Simulation summary

r2SCAN+D3(BJ) predicts that Zr<sub>3</sub>SSe<sub>5</sub> (P3m1, #156) (biaxial ε<sub>∥</sub> = +2%, (0001) plane) has a ΔE vs. the undeformed cell of 8.666 meV/atom and a mean in-plane stress σ<sub>∥</sub> (positive = tensile) of 2.676 GPa.
DFT-PBEsol gives Na2PdC2 (P-3m1) (-3.6% uniaxial strain along [0001]) a ΔE vs. the undeformed cell of 30.84 meV/atom and a uniaxial stress σ (positive in tension) of -16.08 GPa.
vdW-DF-C09 gives CdCa<sub>2</sub>IBr<sub>5</sub> (Cm, #8) (+2.4% uniaxial deformation along [010], cell otherwise fixed) a ΔE vs. the undeformed cell of 2.674 meV/atom and a uniaxial stress σ (positive in tension) of 1.141 GPa.
PBEsol+SOC gives In<sub>2</sub>CuAsSe<sub>2</sub> (I-4m2, #119) (+3% biaxial (001) strain at constant perpendicular cell length) a ΔE vs. the undeformed cell of 17.39 meV/atom and a mean in-plane stress σ<sub>∥</sub> (positive = tensile) of 3.420 GPa.
PET-OMAD-S (machine-learned potential) predicts that Zn<sub>2</sub>CdMgS<sub>4</sub> (P-42m, #111) (biaxial ε<sub>∥</sub> = +2%, (001) plane) has a ΔE vs. the undeformed cell of 3.452 meV/atom and a mean in-plane stress σ<sub>∥</sub> (positive = tensile) of 1.280 GPa.
DFT-PBEsol predicts that nine-layer rhombohedral barium ruthenium trioxide (-3.6% [11-20] uniaxial strain) has a ΔE vs. the undeformed cell of 8.619 meV/atom and a uniaxial stress σ (positive in tension) of -5.786 GPa.
DFT-r2SCAN gives MgHgZn2Te4 (P3m1) (-1% biaxial strain in the (0001) plane) a ΔE vs. the undeformed cell of 1.656 meV/atom and a mean in-plane stress σ<sub>∥</sub> (positive = tensile) of -0.852 GPa.
DFT-r2SCAN predicts that half-Heusler PtTiGe (-0.75% [110] uniaxial strain) has a ΔE vs. the undeformed cell of 0.573 meV/atom and a uniaxial stress σ (positive in tension) of -1.388 GPa.
DFT-PBEsol gives ZrKF<sub>5</sub> (Immm, #71) (biaxial ε<sub>∥</sub> = -0.5%, (001) plane) a ΔE vs. the undeformed cell of 0.334 meV/atom and a mean in-plane stress σ<sub>∥</sub> (positive = tensile) of -0.538 GPa.
DFT-PBEsol gives Mg2ZnN2 (I4/mmm) (-3.6% biaxial strain in the (100) plane, other dimensions held) a ΔE vs. the undeformed cell of 38.30 meV/atom and a mean in-plane stress σ<sub>∥</sub> (positive = tensile) of -14.88 GPa.
DFT-PBEsol gives ordered Sc<sub>0.75</sub>Al<sub>0.25</sub>N (Pm-3m, #221) (-2.25% uniaxial deformation along [001], cell otherwise fixed) a ΔE vs. the undeformed cell of 7.982 meV/atom and a uniaxial stress σ (positive in tension) of -10.85 GPa.
HISS predicts that ordered SnSe<sub>0.75</sub>Te<sub>0.25</sub> (R-3m, #166) (biaxial ε<sub>∥</sub> = +1.5%, (0001) plane) has a ΔE vs. the undeformed cell of 2.596 meV/atom and a mean in-plane stress σ<sub>∥</sub> (positive = tensile) of 0.983 GPa.